{"formula": "(11-24) ruthenium grain boundary with the atom at the spacious site removed", "xc": "r2SCAN (our DFT code, on a learned potential's structure)", "area-specific resistance (ASR) [fΩ m²]": 0.621}
{"formula": "a (10-12) grain boundary in Ru with C in hole 1", "xc": "r2SCAN (our DFT code, on a learned potential's structure, transmission mesh ang: 130)", "area-specific resistance (ASR) [fΩ m²]": 0.665}
{"formula": "Σ13(510) boundary of Cu with C occupying interstitial position 2", "xc": "r2SCAN (CP2K, on a learned potential's structure, mesh ang: 28, transmission mesh ang: 130)", "area-specific resistance (ASR) [fΩ m²]": 0.4}
{"formula": "a Σ3(112) grain boundary in Cu with its tight atom taken out", "xc": "r2SCAN (CP2K, on a learned potential's structure, mesh ang: 28, transmission mesh ang: 130)", "area-specific resistance (ASR) [fΩ m²]": 0.107}
{"formula": "a Σ3(111) grain boundary in Mo with O in hole 1", "xc": "r2SCAN (our DFT code, on a learned potential's structure, lead ang: 30, mesh ang: 28, transmission mesh ang: 130)", "area-specific resistance (ASR) [fΩ m²]": 0.89}
{"formula": "a Σ3 twist (110) grain boundary in Cu with O for its tight atom", "xc": "LDA (CP2K, on a learned potential's structure)", "area-specific resistance (ASR) [fΩ m²]": 0.578}
{"formula": "Σ11(113) grain boundary in Cu with substitutional S at the loose site and a vacancy at the tight site in a 2-fold supercell", "xc": "r2SCAN (our DFT code, on a learned potential's structure, transmission mesh ang: 130)", "area-specific resistance (ASR) [fΩ m²]": 0.954}